DFT results

The (11-20) face of CrRbF6 (space group R-3, No. 148) (7.5 Å thick film) was studied in PBEsol, where its net magnetization equals 0.1 Bohr magnetons per atom.
The (001) surface of NdP (space group Fm-3m) (8.7 Å film) was studied in PBEsol, where its net magnetization equals 1.5 Bohr magnetons per atom.
Ga2AlMnCo4 (space group P4/mmm, No. 123) was studied in PBEsol, where its net magnetization equals 0.5 Bohr magnetons per atom.
Within r2SCAN, Fe4YbGe2 (space group P42/mnm, No. 136) (remark: 4f moments left out) is found to have a net magnetization of 1.2 Bohr magnetons per atom.
Within HSE06, the (101) face of Bi2Fe (space group I4/mcm, No. 140) (4.4 Å thick film) is found to have a net magnetization of 1.1 Bohr magnetons per atom.
The (11-20) surface of LaFe (space group R-3m) (5.9 Å film) was studied in HSEsol (remark: doubtful: the result may owe much to the strain of another method's geometry), where its net magnetization equals 0.7 Bohr magnetons per atom.
Within HSE06, the (311) surface of γ′-Ni3Al (space group Pm-3m) (5.3 Å film) is found to have a net magnetization of 0.4 Bohr magnetons per atom.
Within PBEsol, the (10-10) face of Co3Fe2Ge (space group P-3m1, No. 164) (10.3 Å thick film) is found to have a net magnetization of 1.6 Bohr magnetons per atom.
The (101) surface of CaFe2Si2 (space group I4/mmm) (3.6 Å film) was studied in HSE12s, where its net magnetization equals 0.8 Bohr magnetons per atom.
The (10-10) face of CuFe3Sc2 (space group P63/mmc, No. 194) (12.5 Å thick film) was studied in PBEsol, where its net magnetization equals 0.8 Bohr magnetons per atom.
Within r2SCAN, the (001) surface of ScMnGe (space group P4/nmm) (13.4 Å film) is found to have a net magnetization of 0.8 Bohr magnetons per atom.
The (010) surface of Fe4Co4PtNi (space group Amm2) (3.6 Å film) was studied in BLYP, where its net magnetization equals 2.0 Bohr magnetons per atom.
Within LDA, the (100) face of Co4TiGe6 (space group I-42m, No. 121) (9.1 Å thick film) is found to have a net magnetization of 0.2 Bohr magnetons per atom.
Within r2SCAN+rVV10, the (11-20) surface of MnSb2O6 (space group P-31m) (7.8 Å film) is found to have a net magnetization of 0.6 Bohr magnetons per atom.
Within LDA, the (11-20) face of SnAlMn4C2 (space group P-6m2, No. 187) (7.3 Å thick film) (remark: not the ground state) is found to have a net magnetization of 1.1 Bohr magnetons per atom.
The (110) face of GaAu2Mn (space group Fm-3m, No. 225) (6.7 Å thick film) was studied in LDA, where its net magnetization equals 1.0 Bohr magnetons per atom.
The (110) face of Rh5Fe4Mg (space group P4/mmm, No. 123) (6.3 Å thick film) was studied in r2SCAN, where its net magnetization equals 1.8 Bohr magnetons per atom.
Within HISS, the (100) surface of Fe3Ir8 (space group C2/m) (8.1 Å film) is found to have a net magnetization of 1.2 Bohr magnetons per atom.
Within r2SCAN, Ni5PdFe2Mn2 (space group Pmmm, No. 47) is found to have a net magnetization of 1.7 Bohr magnetons per atom.
Within r2SCAN, TiVLiSe4 (space group Cm, No. 8) is found to have a net magnetization of 0.3 Bohr magnetons per atom.
Within r2SCAN+rVV10, the (11-20) face of PbMnTeO6 (space group P312, No. 149) (10.2 Å thick film) (remark: not the ground state) is found to have a net magnetization of 0.3 Bohr magnetons per atom.
The (100) face of VTi2Si2 (space group P4/mbm, No. 127) (12.9 Å thick film) was studied in LDA, where its net magnetization equals 0.1 Bohr magnetons per atom.
The (11-20) surface of MoRhCo2 (space group P3m1) (5.3 Å film) was studied in SOGGA, where its net magnetization equals 0.9 Bohr magnetons per atom.
The (11-20) surface of MnFe2Co (space group P-6m2) (7.3 Å film) was studied in vdW-DF-C09 (remark: doubtful), where its net magnetization equals 1.0 Bohr magnetons per atom.
NpCs2Br6 (space group Fm-3m, No. 225) was studied in HSE06, where its net magnetization equals 0.3 Bohr magnetons per atom.
A (100)-cut slab of Cu5Pd7 (~7 Å thick ({10-10} of the parent hexagonal lattice), outermost Cu replaced by Ni) was studied in PBEsol, where its net magnetization equals 0.2 Bohr magnetons per atom.
Within r2SCAN, CoSn (space group Pm-3m) is found to have a net magnetization of 0.5 Bohr magnetons per atom.
MnFe2Pd3Ni3 (space group R32) was studied in HSE06, where its net magnetization equals 1.6 Bohr magnetons per atom.
Within PBEsol, the (100) face of perovskite CrErO3 (5.5 Å thick film) is found to have a net magnetization of 1.1 Bohr magnetons per atom.
Within PBEsol, a (10-10) film of LaRhGa (about 12 Å thick (on the ordered crystal's own axes), with Nd for the outermost La) is found to have a net magnetization of 0.4 Bohr magnetons per atom.
Within LDA, the (110) surface of Pd3NiCu2 (space group P4/mmm) (8.3 Å film) is found to have a net magnetization of 0.2 Bohr magnetons per atom.
The (10-11) surface of Fe2Co3 (space group R-3m) (4.2 Å film) was studied in BEEF-vdW (remark: not the ground state), where its net magnetization equals 2.1 Bohr magnetons per atom.